| crystal | space group | case | method | remark | result |
|---|---|---|---|---|---|
| Mg2BaSb2 | #139 | - | PBEsol | - | calculated largest energy gap near the Fermi level 0.207 eV; calculated highest occupied to lowest unoccupied eigenvalue gap 0.207 eV |
| V2MnBaK2O8 | #164 | - | HSE06 | - | calculated largest energy gap near the Fermi level 4.259 eV; calculated highest occupied to lowest unoccupied eigenvalue gap 4.259 eV; max. atomic spin moment m_s 4.440 Bohr magnetons |
| AlGa5P5Sb | #25 | neutral antisite gallium on the phosphorus sublattice (site 2 of 5), 24-atom cell | HSE06 | doubtful | calculated largest energy gap near the Fermi level 1.090 eV; net μ_spin per cell 0.000 Bohr magnetons |
| SnTiS2Se2 | #164 | neutral antisite sulfur on the tin sublattice, 54-atom cell | HSE06+D3(BJ) | - | calculated largest energy gap near the Fermi level 0.715 eV; calculated highest occupied to lowest unoccupied eigenvalue gap 0.715 eV |